Simulation summary

r2SCAN+rVV10 run on La3AlO (space group Pm-3m) finished: mean Bader charge (La) = 1.06 e, mean Bader charge (Al) = -1.70 e, mean Bader charge (O) = -1.47 e
r2SCAN+U+rVV10 run on CsKCuBr4 (space group P21/m) finished: calculated least direct gap = 0.61 eV